{"formula": "clean W(110) surface", "case": "reaction SiH3(NiPr2) → SiH2(NiPr2)* + H* (SiH3(NiPr2) = (diisopropylamino)silane) at a full inhibitor layer of aniline (bound by aniline → C6H6N* + ½ H2; 2.7 per nm²), in-plane cell area 1.48 nm², pressure of the gas 10 Pa", "xc": "transition-state theory on optB88-vdW//r2SCAN+rVV10", "remark": "not checked against measurements; a higher saddle may lie on the way; an unconfirmed saddle; assumes that the H is carried off; with estimated vibrations", "lg(r_net / s⁻¹) per site, competing pathways excluded, T = 150 °C": 4.3, "lg(r_net / s⁻¹) per site, competing pathways excluded, T = 250 °C": 4.3, "lg(r_net / s⁻¹) per site, competing pathways excluded, T = 350 °C": 4.3}
{"formula": "SiOCH model surface of methylated a-SiO₂ (2.8 Si-CH₃/nm², 1.4 OH/nm²)", "case": "reaction Ru(PhEt)(Et-chd) → Ru(PhEt)* + Et-chd (Ru(PhEt)(Et-chd) = (1-ethyl-1,4-cyclohexadiene)(ethylbenzene)ruthenium) at a full inhibitor layer of (dimethylamino)trimethylsilane (bound by SiMe3(NMe2) + H* → SiC3H9* + C2H7N; 0.7 per nm²), in-plane cell area 1.45 nm², pressure of the gas 10 Pa", "xc": "transition-state theory on r2SCAN+rVV10", "remark": "not checked against measurements; crowded by its periodic images; no saddle was found; one patch of a glass that a learned potential made; the products lie above the transition state; the slab may have a lower form; with estimated vibrations", "lg(r_net / s⁻¹) per site, competing pathways excluded, T = 150 °C": -34.6, "lg(r_net / s⁻¹) per site, competing pathways excluded, T = 250 °C": -27.1, "lg(r_net / s⁻¹) per site, competing pathways excluded, T = 350 °C": -22.1}
{"formula": "a-HfO₂ slab with 6.7 surface OH per nm²", "case": "reaction HfCl4 → HfCl3* + Cl* at a full inhibitor layer of methanethiol (bound by MeSH + OH* → CH3S* + H2O; 3.3 per nm²), in-plane cell area 1.19 nm², pressure of the gas 10 Pa", "xc": "transition-state theory on optB88-vdW//r2SCAN+rVV10", "remark": "not checked against measurements; from a constrained structure, not a true saddle; one patch of a glass that a learned potential made; the constraint may raise the top; the product can fall back, so it assumes a further step that takes 1 s; with estimated vibrations", "lg(r_net / s⁻¹) per site, competing pathways excluded, T = 150 °C": -2.8, "lg(r_net / s⁻¹) per site, competing pathways excluded, T = 250 °C": -2.4, "lg(r_net / s⁻¹) per site, competing pathways excluded, T = 350 °C": -3.9}
{"formula": "OH-terminated wurtzite ZnO(0001) with a bridging hydroxyl density of 5.6 nm⁻²", "case": "reaction C6H6N* + H* → aniline at a full inhibitor layer of aniline (bound by aniline + OH* → C6H6N* + H2O; 4.9 per nm²), lateral cell area: 1.44 nm²", "xc": "transition-state theory on optB88-vdW//r2SCAN+rVV10", "remark": "r2SCAN+rVV10 missed its lab check on layers' densities and losses; the initial surface has a lower form; the loss may only thin the layer; the polar slab has an unscreened field", "lg(r_net / s⁻¹) per site, competing pathways excluded, T = 150 °C": -5.7, "lg(r_net / s⁻¹) per site, competing pathways excluded, T = 250 °C": -2.2, "lg(r_net / s⁻¹) per site, competing pathways excluded, T = 350 °C": 0.3, "lg(r_net / s⁻¹) per site, competing pathways excluded, T = 450 °C": 2.0}
{"formula": "distorted cubic TaN(100), bare", "case": "reaction MoO2Cl2 → MoO2Cl* + Cl* at a full inhibitor layer of aniline (bound by aniline → C6H6N* + ½ H2; 3.9 per nm²), less one molecule per cell,, in-plane cell area 1.54 nm², pressure of the gas 10 Pa", "xc": "transition-state theory on r2SCAN+rVV10", "remark": "not checked against measurements; from a constrained structure, not a true saddle; its electronic state is in doubt; the ideal slab's distortion is peculiar to this cell; with estimated vibrations", "lg(r_net / s⁻¹) per site, competing pathways excluded, T = 250 °C": 4.1, "lg(r_net / s⁻¹) per site, competing pathways excluded, T = 400 °C": 4.1, "lg(r_net / s⁻¹) per site, competing pathways excluded, T = 550 °C": 4.0}
{"formula": "bare TiN(100)", "case": "reaction [C2H6N]* + Ru(EtCp)(NC4H4) → EtCp* + [C2H6N]Ru(NC4H4) (Ru(EtCp)(NC4H4) = (ethylcyclopentadienyl)(pyrrolyl)ruthenium) at a full inhibitor layer of bis(dimethylamino)dimethylsilane (bound by SiMe2(NMe2)2 → SiC4H12N* + C2H6N*; 1.1 per nm²), 1.78 nm² cell, gas at 10 Pa", "xc": "transition-state theory on rev-vdW-DF2//r2SCAN+rVV10", "remark": "not checked against measurements; from a constrained structure, not a true saddle; its electronic state is in doubt; the final products' energy is unknown; with estimated vibrations", "lg(r_net / s⁻¹) per site, competing pathways excluded, T = 150 °C": -40.5, "lg(r_net / s⁻¹) per site, competing pathways excluded, T = 250 °C": -33.0, "lg(r_net / s⁻¹) per site, competing pathways excluded, T = 350 °C": -27.8}
{"formula": "β-Si₃N₄(0001) surface terminated with 6.0 OH nm⁻² and 6.0 NH nm⁻²", "case": "reaction N-H* + Ru(C6H6)(chd) → N-Ru(chd)(C6H6·H)* (Ru(C6H6)(chd) = (benzene)(1,3-cyclohexadiene)ruthenium), in-plane cell area 1.50 nm², pressure of the gas 10 Pa", "xc": "transition-state theory on rev-vdW-DF2//r2SCAN+rVV10", "remark": "this method missed its lab check on sticking probabilities; a lower path may exist; a structure isn't fully relaxed; other bonds change too; the path runs on past a lower product; the product can fall back, so it assumes a further step that takes 1 s; the saddle may be that of another motion; the slab has a lower form; with estimated vibrations", "lg(r_net / s⁻¹) per site, competing pathways excluded, T = 150 °C": -47.4, "lg(r_net / s⁻¹) per site, competing pathways excluded, T = 250 °C": -41.2, "lg(r_net / s⁻¹) per site, competing pathways excluded, T = 350 °C": -37.0, "lg(r_net / s⁻¹) per site, competing pathways excluded, T = 450 °C": -33.9}
{"formula": "clean Cu(111) surface", "case": "reaction Hf(MeCp)2Me2 → Hf(MeCp)2Me* + Me* (Hf(MeCp)2Me2 = dimethylbis(methylcyclopentadienyl)hafnium) at a full inhibitor layer of butanethiol (bound by BuSH → C4H9S* + ½ H2; 6.1 per nm²), in-plane cell area 1.48 nm², pressure of the gas 10 Pa", "xc": "transition-state theory on r2SCAN+rVV10", "remark": "not checked against measurements; a higher saddle may lie on the way; a product has no bond to the surface, and might desorb; a surface atom is drawn up, over an unknown barrier; from a constrained structure, not a true saddle; the product can fall back, so it assumes a further step that takes 1 s; the top may be a constrained point on the way into the layer; with estimated vibrations", "lg(r_net / s⁻¹) per site, competing pathways excluded, T = 150 °C": -43.2, "lg(r_net / s⁻¹) per site, competing pathways excluded, T = 250 °C": -35.9, "lg(r_net / s⁻¹) per site, competing pathways excluded, T = 350 °C": -32.3}
{"formula": "clean Mo(110) surface", "case": "reaction AlCl3 → AlCl2* + Cl* at a full inhibitor layer of (dimethylamino)trimethylsilane (bound by SiMe3(NMe2) → SiC5H14N* + ½ H2; 2.0 per nm²), in-plane cell area 1.54 nm², pressure of the gas 10 Pa", "xc": "transition-state theory on r2SCAN+rVV10", "remark": "not checked against measurements; a higher saddle may lie on the way; other bonds change too; the inhibitors move aside, over an unknown barrier; with estimated vibrations", "lg(r_net / s⁻¹) per site, competing pathways excluded, T = 150 °C": 4.3, "lg(r_net / s⁻¹) per site, competing pathways excluded, T = 250 °C": 4.3, "lg(r_net / s⁻¹) per site, competing pathways excluded, T = 350 °C": 4.3}
{"formula": "Si(100)-(2×1) with one Si–NH₂ and one Si–H per dimer and all Si–NH₂ sites along the same edge of the row", "case": "reaction MoOCl4 → MoCl4* + O*, in-plane cell area 1.18 nm², pressure of the gas 10 Pa", "xc": "transition-state theory on optB88-vdW//r2SCAN+rVV10", "remark": "r2SCAN+rVV10 missed its lab check on sticking probabilities; an electron probably moves on adsorption; with estimated vibrations", "lg(r_net / s⁻¹) per site, competing pathways excluded, T = 150 °C": 2.9, "lg(r_net / s⁻¹) per site, competing pathways excluded, T = 250 °C": 4.1, "lg(r_net / s⁻¹) per site, competing pathways excluded, T = 350 °C": 4.0, "lg(r_net / s⁻¹) per site, competing pathways excluded, T = 450 °C": 3.8}
{"formula": "a-Al₂O₃ with 7.2 F/nm²", "case": "reaction Ru(EtCp)2 → Ru(EtCp)* + EtCp* (Ru(EtCp)2 = bis(ethylcyclopentadienyl)ruthenium), in-plane cell area 1.11 nm², pressure of the gas 10 Pa", "xc": "transition-state theory on r2SCAN+rVV10", "remark": "this method missed its lab check on sticking probabilities; an unconfirmed saddle; crowded by its periodic images; one patch of a glass that a learned potential made; the product can fall back, so it assumes a further step that takes 1 s; the saddle may be that of another motion; the slab has a lower form; with estimated vibrations", "lg(r_net / s⁻¹) per site, competing pathways excluded, T = 150 °C": -37.4, "lg(r_net / s⁻¹) per site, competing pathways excluded, T = 250 °C": -32.6, "lg(r_net / s⁻¹) per site, competing pathways excluded, T = 350 °C": -29.6, "lg(r_net / s⁻¹) per site, competing pathways excluded, T = 450 °C": -27.4}
{"formula": "amorphous MoO3 with 4.1 OH per nm² (a model of molybdenum's native oxide), carrying the product of O-H* + Ru(EtCp)(NC4H4) → O-Ru(EtCp)* + pyrrole", "case": "reaction Ru(EtCp)* + H2 → RuH(EtCp)* + H* (with that H on an atom that held the fragment), 1.46 nm² cell, gas at 10 Pa", "xc": "transition-state theory on r2SCAN+rVV10", "remark": "not checked against measurements; from a constrained structure, not a true saddle; one patch of a glass that a learned potential made; the precursor's own reaction is doubtful; the product can fall back, so it assumes a further step that takes 1 s; with estimated vibrations", "lg(r_net / s⁻¹) per site, competing pathways excluded, T = 150 °C": -7.8, "lg(r_net / s⁻¹) per site, competing pathways excluded, T = 250 °C": -8.3, "lg(r_net / s⁻¹) per site, competing pathways excluded, T = 350 °C": -8.6, "lg(r_net / s⁻¹) per site, competing pathways excluded, T = 450 °C": -8.9}
{"formula": "bare TiSi₂(001) in the C54 phase", "case": "reaction Hf(MeCp)2Me2 → C14H19Hf* + H* (by C-H scission; Hf(MeCp)2Me2 = dimethylbis(methylcyclopentadienyl)hafnium), in-plane cell area 1.57 nm², pressure of the gas 10 Pa", "xc": "transition-state theory on rev-vdW-DF2//r2SCAN+rVV10", "remark": "this method missed its lab check on sticking probabilities; assumes that the H is carried off; includes a rearrangement of the surface; other bonds change too; the slab has a lower form", "lg(r_net / s⁻¹) per site, competing pathways excluded, T = 150 °C": 3.9, "lg(r_net / s⁻¹) per site, competing pathways excluded, T = 250 °C": 4.0, "lg(r_net / s⁻¹) per site, competing pathways excluded, T = 350 °C": 3.7, "lg(r_net / s⁻¹) per site, competing pathways excluded, T = 450 °C": 3.1}
{"formula": "Ru(0001)-(2×2)-O (0.25 ML, hcp sites)", "case": "reaction Ru(EtCp)2 → C14H17Ru* + H* (by C-H scission, with the H going to the surface's O; Ru(EtCp)2 = bis(ethylcyclopentadienyl)ruthenium) at a full inhibitor layer of aniline (bound by aniline → C6H6N* + ½ H2; 4.0 per nm²), in-plane cell area 1.76 nm², pressure of the gas 10 Pa", "xc": "transition-state theory on rev-vdW-DF2//r2SCAN+rVV10", "remark": "not checked against measurements; the inhibitors move aside, over an unknown barrier; the product can fall back, so it assumes a further step that takes 1 s; with estimated vibrations", "lg(r_net / s⁻¹) per site, competing pathways excluded, T = 150 °C": -31.2, "lg(r_net / s⁻¹) per site, competing pathways excluded, T = 250 °C": -27.9, "lg(r_net / s⁻¹) per site, competing pathways excluded, T = 350 °C": -25.7}
{"formula": "clean Pt(111) surface", "case": "reaction Ru(cymene)(chd) → C16H21Ru* + H* (by C-H scission; Ru(cymene)(chd) = (1,3-cyclohexadiene)(p-cymene)ruthenium), in-plane cell area 1.07 nm², pressure of the gas 10 Pa", "xc": "transition-state theory on r2SCAN+rVV10", "remark": "this method missed its lab check on sticking probabilities; a higher saddle may lie on the way; assumes that the H is carried off; crowded by its periodic images; its electronic state is in doubt; the adsorbed molecule has a nearly broken bond", "lg(r_net / s⁻¹) per site, competing pathways excluded, T = 150 °C": 1.8, "lg(r_net / s⁻¹) per site, competing pathways excluded, T = 250 °C": 3.7, "lg(r_net / s⁻¹) per site, competing pathways excluded, T = 350 °C": 4.1, "lg(r_net / s⁻¹) per site, competing pathways excluded, T = 450 °C": 4.0}
{"formula": "a-Ta₂O₅ slab with 4.7 surface OH per nm²", "case": "reaction Mo(MeCp)(CO)2(NO) → Mo(MeCp)(CO)(NO)* + CO (Mo(MeCp)(CO)2(NO) = dicarbonyl(methylcyclopentadienyl)(nitrosyl)molybdenum), in-plane cell area 1.27 nm², pressure of the gas 10 Pa", "xc": "transition-state theory on ωB97M-V//r2SCAN+rVV10", "remark": "r2SCAN+rVV10 missed its lab check on sticking probabilities; one patch of a glass that a learned potential made; other bonds change too; the slab has a lower form; with estimated vibrations", "lg(r_net / s⁻¹) per site, competing pathways excluded, T = 150 °C": -2.5, "lg(r_net / s⁻¹) per site, competing pathways excluded, T = 250 °C": -1.2, "lg(r_net / s⁻¹) per site, competing pathways excluded, T = 350 °C": -1.4, "lg(r_net / s⁻¹) per site, competing pathways excluded, T = 450 °C": -1.5}
{"formula": "amorphous WO3 with 4.1 OH per nm² (a model of tungsten's native oxide)", "case": "reaction C4H10O3P* + H* → BuPO3H2 at a full inhibitor layer of butylphosphonic acid (bound by BuPO3H2 + OH* → PC4H10O3* + H2O; 1.4 per nm²), 1.46 nm² cell", "xc": "transition-state theory on rev-vdW-DF2//r2SCAN+rVV10", "remark": "r2SCAN+rVV10 missed its lab check on layers' densities and losses; one patch of a glass that a learned potential made; the reference surface relaxed to a lower form", "lg(r_net / s⁻¹) per site, competing pathways excluded, T = 150 °C": -6.3, "lg(r_net / s⁻¹) per site, competing pathways excluded, T = 250 °C": -1.0, "lg(r_net / s⁻¹) per site, competing pathways excluded, T = 350 °C": 2.5, "lg(r_net / s⁻¹) per site, competing pathways excluded, T = 450 °C": 5.0}